Computed values

Crystal  Space group  Functional  Remark  Energy of mixing from TiZn2Al5 and ZrZn2Al5 in the C2/m structure [meV/atom]
ordered Zr0.5Ti0.5Zn2Al5  #2  DFT-LDA  doubtful: it includes the strain energy of another functional's geometry  6.701